Simulation summary

When BaPb4Te4S [Immm, orthorhombic] is calculated with r2SCAN, the formation energy referenced to the Immm phases of BaPb4Te5 and BaPb4S5 is 13.64 meV atom⁻¹. When BaPb4TeS4 [Imm2, orthorhombic] is calculated with MS1 (remark: doubtful: it includes the strain energy of another functional's geometry), the formation energy referenced to the Immm phases of BaPb4Te5 and BaPb4S5 is 7.323 meV atom⁻¹.